According to r2SCAN meta-GGA, cubic MnSn (P2_13) (in the MnGe lattice) has a lowest optical phonon at the zone centre (negative if imaginary) of 126.7 cm⁻¹.

At the r2SCAN meta-GGA level, monoclinic BeCd5S4Se2 (Cm) shows a lowest optical phonon at the zone centre (negative if imaginary) of 37.62 cm⁻¹, a mean electronic relative permittivity of 5.645 and a long-wavelength refractive index (mean over directions) of 2.376.

According to PET-MAD-S 1.6 (machine-learned potential), Zn4Si (Im-3m) has a lowest optical phonon at the zone centre (negative if imaginary) of -49.46 cm⁻¹.

At the r2SCAN meta-GGA level, Ba2Bi2O5 (P21/c) shows a lowest optical phonon at the zone centre (negative if imaginary) of 41.70 cm⁻¹.

At the PET-OMAD-S (machine-learned potential) level, orthorhombic Cd2Hg2SSeTe2 (Cmm2) shows a lowest optical phonon at the zone centre (negative if imaginary) of 14.04 cm⁻¹.

At the PET-OMat-S (machine-learned potential) level, rhombohedral Ag3NbSeTe3 (R3m) shows a lowest optical phonon at the zone centre (negative if imaginary) of 26.57 cm⁻¹.

According to SevenNet-0 (machine-learned potential), orthorhombic CdSn3TeSSe2 (Amm2) has a lowest optical phonon at the zone centre (negative if imaginary) of -77.83 cm⁻¹.

According to r2SCAN meta-GGA, rhombohedral B2PSb (R3m) (+1.5% biaxial strain parallel to (0001)) has a lowest optical phonon at the zone centre (negative if imaginary) of 156.0 cm⁻¹, a mean lattice thermal conductivity at 300 K of 113.5 W/(m K), a lattice thermal conductivity across the c axis at 300 K of 118.4 W/(m K), a lattice thermal conductivity along the c axis at 300 K of 103.7 W/(m K) and a mean lattice thermal conductivity at 300 K with a single isotope of each element of 129.0 W/(m K).

According to HSE06 hybrid DFT, Sc3FeRh2 (P4/mmm) (remark: doubtful) has a lowest optical phonon at the zone centre (negative if imaginary) of 66.33 cm⁻¹.

According to PET-MAD-S 1.6 (machine-learned potential), L12-ordered Au3Cu (+2% biaxial strain parallel to (110), zero out-of-plane strain) has a lowest optical phonon at the zone centre (negative if imaginary) of 57.61 cm⁻¹.

According to PET-OMat-S (machine-learned potential), SnPbGe2Si8 (P1) (+2.4% biaxial strain in the (010) plane) has a lowest optical phonon at the zone centre (negative if imaginary) of 57.68 cm⁻¹.

At the r2SCAN meta-GGA level, CrB-type YGe (-0.8% biaxial strain parallel to (001)) shows a lowest optical phonon at the zone centre (negative if imaginary) of 111.7 cm⁻¹.